MoC (P-6m2), Bi migration by the vacancy mechanism, on C's site, paired with a vacancy of C by RPBE on r2SCAN geometries (remark: the same calculation in r2SCAN missed its lab check) → activation energy of diffusion at a fixed vacancy concentration 3.08 eV